We ran r²SCAN on the (1 0 0) face of Pd5Au [#12] (11.3 Å film) and found that its work function is 5.29 eV. We ran HSE06+D3(BJ) on PdNb2Se2S4 [C2/m] and found that its density of states within about 0.4 eV of the Fermi energy is 0.122 states/eV per atom. When Y incorporated on the La sublattice (YLa) in NaCaLaF6 [#143] (1 in 6) is calculated with SevenNet-0 (machine-learned potential), the substitutional energy is 0.14 eV. When Co2AuAgSn4 [#12] is calculated with r²SCAN, the density of states within about 0.4 eV of the Fermi energy is 0.580 states/eV per atom, the G_VRH is 42.68 GPa, the polycrystalline Young's modulus (Hill) is 112.7 GPa, the VRH Poisson's ratio is 0.320, the longitudinal sound velocity vl (polycrystalline) is 4.102 km s⁻¹ and the polycrystalline shear wave velocity is 2.109 km s⁻¹. When the (0 0 1) face of LaRh4Ge2 [#136] (9.7 Å film) is calculated with r²SCAN+SOC (remark: doubtful: it includes the strain energy of another functional's geometry), the specific surface energy is 1.88 J m-2. We ran HSE on the (11-20) face of BeZn2Se2Te [#156] (4.0 Å film) and found that its specific surface energy is 0.28 J m-2. We ran HSE on the (0001) surface of Ho2O3 [P-3m1] (11.5 Å film) (remark: not the ground state) and found that its magnetization M is 1.60 μB/atom. When ordered W0.5Mo0.5Ge0.25Si1.75 [#8] is calculated with LDA, the density of states within about 0.4 eV of the Fermi energy is 0.145 states/eV per atom. We ran SCAN on LuGe (lutetium monogermanide) [#11] and found that its density of states within about 0.4 eV of the Fermi energy is 0.425 states/eV per atom. When Zr2ScPt3Zn3 [Amm2] is calculated with PET-OMAD-S (machine-learned potential), the volume is 16.9 A^3/atom. When the (1 1 0) face of MnCo4Al5 [#123] (4.0 Å film) is calculated with optPBE-vdW, the work function is 4.78 eV. When Sn incorporated on the Bi sublattice (Sn_Bi) in Hf6VBi2 [#157] (1 in 6) is calculated with r²SCAN, the density of states within about 0.4 eV of the Fermi energy is 0.725 states/eV per atom.